Task: estimate the r²SCANh result for NaLaAlF7 (P21).
Answer: calculated minimum direct energy gap 8.96 eV, ρ 4.17 g/cc and energy relative to the most stable decomposition products 33 meV per atom

In the lab, CaCO3 (calcite, R-3c) shows a density of 2.72 g/cm³ (specific gravity).
Q: What does DFT-HSE06 give for CaCO3 (No. 190)?
A: The calculated minimum direct energy gap is 6.69 eV, the ρ is 2.63 g/cc and the energy relative to the most stable decomposition products is 35 meV per atom.

Q: What does r²SCANh give for Lu3CuBS6Cl (P63mc)?
A: The calculated minimum direct energy gap is 2.60 eV, the ρ is 5.70 g/cc and the energy relative to the most stable decomposition products is 82 meV per atom.

Q: What does r²SCAN+U give for La2MnVO6 (No. 14)?
A: The calculated minimum direct energy gap is 0.71 eV.

Q: What does DFT-HSE06 give for CsPbInSe3 (No. 63)?
A: The calculated minimum direct energy gap is 1.98 eV.

Q: What does DFT-HSE06 give for SrAuO2I (No. 63)?
A: The calculated minimum direct energy gap is 2.51 eV and the ρ is 6.35 g/cc.

Task: estimate the DFT-HSE06 result for HgSnBr2F4 (No. 119).
Answer: calculated minimum direct energy gap 1.83 eV

Q: What does DFT-HSE06 give for ZnMn2F6 (C2/m)?
A: The calculated minimum direct energy gap is 4.25 eV and the ρ is 4.19 g/cc.